gas-phase ligand exchange between BBr₃ and SiH₂I₂ to form BBr₂I and SiH₂BrI by transition-state theory with Eckart tunneling on ωB97M-V//ωB97X-D3(BJ) (remark: not checked against measurements) => log10(k∞/k_coll) at 100 °C -21.6, log10(k∞/k_coll) at 200 °C -18.3, log10(k∞/k_coll) at 300 °C -16.1, log10(k∞/k_coll) at 400 °C -14.5
protolytic elimination of HF from AlFI₂ + HI to form AlI₃ in the gas phase by transition-state theory with Eckart tunneling on ωB97M-V//ωB97X-D3(BJ) (remark: this method missed its lab check on rates) => log10(k∞/k_coll) at 100 °C -5.9, log10(k∞/k_coll) at 200 °C -5.3, log10(k∞/k_coll) at 300 °C -5.1, log10(k∞/k_coll) at 400 °C -4.9
protolytic elimination of CH₄ from Ti(CH₃)Cl₃ + HI to form TiCl₃I in the gas phase by transition-state theory with Eckart tunneling on ωB97M-V//ωB97X-D3(BJ) (remark: this method missed its lab check on rates) => log10(k∞/k_coll) at 100 °C -14.6, log10(k∞/k_coll) at 200 °C -12.4, log10(k∞/k_coll) at 300 °C -11.0, log10(k∞/k_coll) at 400 °C -10.0
homogeneous gas reaction in which CoH(PF₃)₃ oxidatively adds H₂ to afford CoH₃(PF₃)₃ by transition-state theory with Eckart tunneling on ωB97M-V//ωB97X-D3(BJ) (remark: this method missed its lab check on rates; in ωB97M-V at 300 °C it's limited by collisions, so only an upper bound; overstated, as the saddle lies below the reactants; may be far slower at low pressure) => log10(k∞/k_coll) at 100 °C 0.0, log10(k∞/k_coll) at 200 °C 0.0, log10(k∞/k_coll) at 300 °C 0.0, log10(k∞/k_coll) at 400 °C 0.0